Simulation summary

compound & case & functional & remark & lattice thermal conductivity at 300 K with a boundary scattering length of 20 nm [W m⁻¹ K⁻¹] & lattice thermal conductivity at 300 K with a boundary scattering length of 100 nm [W m⁻¹ K⁻¹] & lattice thermal conductivity at 300 K with a boundary scattering length of 1000 nm [W m⁻¹ K⁻¹] \\
\hline
4H-SiC & W atom occupying a Si lattice site ($\mathrm{W_{Si}}$), 4H structure, k site of the Si sublattice, defect charge +2, 1e20 defects per cm³, phonon-carrier scattering excluded, isotropic average & HSE06 (partly with r2SCAN force constants) + T-matrix and Boltzmann transport & the same calculation in r2SCAN missed its lab check on dopants that give free carriers; the defect's scattering is probably a little low; from a small supercell, whose images affect the defect strongly & 24.7 & 49.2 & 72.6 \\